First-principles data

1. dissociation of adsorbed Ru(CH₂C(CH)CH₂) into Ru* and CH₂C(CH)CH₂* on Ru(0001): rev-vdW-DF2 (remark: this method puts whole depositions too far uphill) ΔE_r (each adsorbed species calculated separately) 0.27 eV
2. monoclinic HfO₂, Sr replacing Hf, net spin 2 μB at charge +2 and 1 μB at charge +1, in a metastable form at charge +2: HSE06 + one-dimensional multiphonon theory (remark: the host also self-traps holes; from an extrapolated curve; such values missed their lab check badly, and real capture can be far faster) hole capture cross-section σ_p at 300 K via direct multiphonon emission, defect charge q = +1 before capture 1.4e-19 cm², hole capture cross-section σ_p at 150 K via direct multiphonon emission, defect charge q = +1 before capture 3.2e-22 cm², hole capture cross-section σ_p at 450 K via direct multiphonon emission, defect charge q = +1 before capture 2.1e-18 cm², direct multiphonon rate coefficient for hole capture at T = 300 K into the defect with initial charge q = +1 9.3e-13 cm³/s, activation energy of the hole capture cross section near 300 K for charge state +1 0.20 eV
3. a-InGaZnO₄ at a low density of 5.53 g/cm³, Ga atom (bonded to 5 O at 1.87 to 2.06 Å), defect-free, quenched sample 1: HSE06 on r²SCAN geometries (remark: such values missed their lab check; a learned potential made the glass; the sign means little, as η is near 1) ⁷¹Ga quadrupole coupling C_Q (eQV_zz/h) 17.2 MHz
4. amorphous SiO₂ surface at a coverage of 4.1 OH per nm², C atom (in a molecule with no bond to the surface; bonded to 3 H and Si; one of 3 alike) of intact adsorbed trimethyl(pyrrolidino)silane, coverage 0.69 per nm²: r²SCAN ΔSCF on r²SCAN+rVV10 geometries (remark: not checked against measurements; one small patch, and a learned potential made the glass; the surface is metastable, as it has a lower form; at best metastable, as a reacted form is lower) core-level C 1s binding-energy shift (relative to C bonded to 3 H and Si in gaseous SiMe3(NC4H8)) 0.52 eV, initial-state part of the C 1s shift (relative to C bonded to 3 H and Si in gaseous SiMe3(NC4H8)) 1.03 eV, final-state (screening) part of the C 1s shift (relative to C bonded to 3 H and Si in gaseous SiMe3(NC4H8)) -0.51 eV
5. bare Mo(110) slab, reaction HBpin → C6H12BO2* + H* (by C-H scission; HBpin = pinacolborane), 1.12 nm² cell: r²SCAN+rVV10 (remark: not checked against measurements) reaction energy to the adsorbed products relative to the separated reactants (annealed surface) -2.65 eV
6. t-ZrO₂ (110) slab in vacuum (P42/nmc, 6 cation layers), indexed on a 3.6 × 3.6 × 5.2 Å cell, with 1 NH3 taken up on each face per 26 Å² cell: PBEsol on r²SCAN+rVV10 geometries (remark: not checked against measurements; it may have no barrier to the lower form; sensitive to the arrangement of H; only metastable) absolute value of the vacuum-level discontinuity across the film 0.04 eV
7. otherwise H-covered Si(111), reaction I* + H* → HI(g) (recombinative desorption) at two neighbouring top atoms (Si-I and Si-H), 1.15 nm² cell: RPBE//r²SCAN+rVV10 (remark: not checked against measurements) energy of reaction to the separated products 2.79 eV
8. TiN(111) with θ(O) = 1 at the next N sites and θ(H) = 1/3 on top of the O, dicarbonyl(methylcyclopentadienyl)(nitrosyl)molybdenum adsorbed, 0.93 nm² cell: r²SCAN+rVV10 (remark: not checked against measurements) ΔE_ads for the molecularly adsorbed state (negative = stable) -0.92 eV